Crystal	Space group	Case	Theory	Remark	Result	experimental value
TiSe2Br2	C2/m, no. 12	in the ZrSe2Br2 lattice	r2SCAN+D3(BJ)	without LO-TO splitting	highest optical phonon frequency at Γ 339 1/cm	-
FeGaO3	P6_3/mmc, no. 194	-	PBEsol+SOC	not the ground state	maximum local spin moment 4.041 Bohr magnetons; magnitude of the largest atomic orbital magnetic moment 0.021 Bohr magnetons	FeGaO3 (Pc2_1n, Pna21): ordered moment = 4.5 μB (for Fe, Fe2 site)
TlHSe	I4mm, no. 107	in the CsHSe lattice	HSE	-	calculated electronic band gap 2.6 eV	-
Ga3NAs2	P3m1, no. 156	biaxially strained by +1.2% in the (10-10) plane	GGA-PBEsol	-	mean density of states in a window of roughly ±0.2 eV centred on E_F 0.100 states/eV per atom; energy difference ΔE with respect to the unstrained lattice 2.443 meV per atom; direction-averaged in-plane stress σ_ip (positive for tension) 1.799 GPa	-